Calculated properties

amorphous InGaZnO4 (cooled at 270 K/ps), In atom (bonded to 6 O; 3.88 Å from the defect) at an O vacancy (charge +2; the missing O was bonded to 1 In, 1 Ga and 1 Zn; nearest metals In at 2.6 Å, Zn at 2.7 Å, Zn at 2.8 Å, Ga at 2.9 Å and In at 3.1 Å)
functional: LAK on r2SCAN geometries
remark: such values missed their lab check, which had only other elements; a learned potential made the glass; includes a lasting rearrangement of the glass
C_Q(¹¹⁵In): 242 MHz